Calculated properties

According to the study of adsorption in BEEF-vdW (on RPBE's structures), the (210) surface of Pt2B (Pa-3) (slab: large) has a spread of the adsorption energy of H over BEEF-vdW's ensemble of 0.09 eV, a spread of the adsorption energy of S over BEEF-vdW's ensemble of 0.20 eV and a spread of the adsorption energy of H less that of S over BEEF-vdW's ensemble of 0.18 eV.